β-Si3N4 (P63/m), B on Si's site next to O on N's site, on the N site with 3 Si neighbours at a mean 1.74 Å, net spin 1 μB at charge -1 and 0 μB at charge -2, in a metastable form at charge -2; r2SCAN (remark: one charge is never the lowest (negative U); the pair isn't bound at some charges; this method missed its lab check); (-/2-) charge transition level above the VBM: 4.67 eV; (-/2-) charge transition level below the CBM: 0.32 eV
paratellurite (TeO$_2$), P replacing O ($\mathrm{P_{O}}$); r2SCAN with HSE06 band edges (remark: the host's gap may be too narrow; the carriers probably lie mostly on the host's atoms; this method missed its lab check); (3+/+) charge transition level above the VBM: 2.01 eV; (3+/+) charge transition level below the CBM: 2.15 eV